DFT results

Calculations on K3Nb2O9Pa in #164 with r2SCAN + spin-orbit coupling yield a valence-band spin splitting of 0.00 meV, a valence-band spin-splitting strength α_v of 0.00 eV Å, a conduction-band spin splitting of 0.00 meV and a spin-splitting coefficient α for conduction electrons of 0.00 eV Å. Calculations on C2H8ONI in #2 with r2SCAN + spin-orbit coupling yield a valence-band spin splitting of 0.00 meV, a valence-band spin-splitting strength α_v of 0.00 eV Å, a conduction-band spin splitting of 0.00 meV and a spin-splitting coefficient α for conduction electrons of 0.00 eV Å. Calculations on Cd2GeP4 in #62 with r2SCAN + spin-orbit coupling yield a valence-band spin splitting of 0.00 meV, a valence-band spin-splitting strength α_v of 0.00 eV Å, a conduction-band spin splitting of 0.00 meV and a spin-splitting coefficient α for conduction electrons of 0.00 eV Å. Calculations on BO3RbSr in #194 with r2SCAN + spin-orbit coupling yield a valence-band spin splitting of 0.00 meV, a valence-band spin-splitting strength α_v of 0.00 eV Å, a conduction-band spin splitting of 0.00 meV and a spin-splitting coefficient α for conduction electrons of 0.00 eV Å. Calculations on C5H5Br3GaN in #14 with r2SCAN + spin-orbit coupling yield a valence-band spin splitting of 0.00 meV, a valence-band spin-splitting strength α_v of 0.00 eV Å, a conduction-band spin splitting of 0.00 meV and a spin-splitting coefficient α for conduction electrons of 0.00 eV Å. Calculations on F6InSb in #12 with r2SCAN + spin-orbit coupling yield a valence-band spin splitting of 0.00 meV, a valence-band spin-splitting strength α_v of 0.00 eV Å, a conduction-band spin splitting of 0.00 meV and a spin-splitting coefficient α for conduction electrons of 0.00 eV Å. Calculations on Br8Hg2PdRb2 in #12 with r2SCAN + spin-orbit coupling yield a valence-band spin splitting of 0.00 meV, a valence-band spin-splitting strength α_v of 0.00 eV Å, a conduction-band spin splitting of 0.00 meV and a spin-splitting coefficient α for conduction electrons of 0.00 eV Å. Calculations on F6H4NSb in #15 with r2SCAN + spin-orbit coupling yield a valence-band spin splitting of 0.00 meV, a valence-band spin-splitting strength α_v of 0.00 eV Å, a conduction-band spin splitting of 0.00 meV and a spin-splitting coefficient α for conduction electrons of 0.00 eV Å. Calculations on AuCN in P6mm with r2SCAN + spin-orbit coupling yield a valence-band spin splitting of 5 meV, a valence-band spin-splitting strength α_v of 0.31 eV Å, a conduction-band spin splitting of 32 meV and a spin-splitting coefficient α for conduction electrons of 1.1 eV Å. With r2SCAN + spin-orbit coupling, we obtain for Ge2Na6S7 in #15 a valence-band spin splitting of 0.00 meV, a valence-band spin-splitting strength α_v of 0.00 eV Å, a conduction-band spin splitting of 0.00 meV and a spin-splitting coefficient α for conduction electrons of 0.00 eV Å. Calculations on C18H18N4O10S2 in P-1 with r2SCAN + spin-orbit coupling yield a valence-band spin splitting of 0.00 meV, a valence-band spin-splitting strength α_v of 0.00 eV Å, a conduction-band spin splitting of 0.00 meV and a spin-splitting coefficient α for conduction electrons of 0.00 eV Å. With r2SCAN + spin-orbit coupling, we obtain for Na2S2O8 in P-1 a valence-band spin splitting of 0.00 meV, a valence-band spin-splitting strength α_v of 0.00 eV Å, a conduction-band spin splitting of 0.00 meV and a spin-splitting coefficient α for conduction electrons of 0.00 eV Å.